We ran rev-vdW-DF2 on NHN* → N2* + H* on Pt(111) (remark: the saddle is mainly another motion than the bond's breaking) and found that its breaking N-H bond distance at the TS is 1.05 angstrom, its ν_imag of the transition state (magnitude, slab frozen) is 108 cm^-1, its Bader charge on the adsorbate in the transition state (net) is -0.07 e and its ZPE correction to the forward barrier is -0.06 eV.